Cs₃CoI₅ (P6₃mc) was studied in PBE, where its mass per unit volume equals 3.42 g/cm³, its formation energy with respect to competing phases equals 26 meV atom⁻¹ and its crystal binding energy relative to isolated atoms equals 2.60 eV/atom.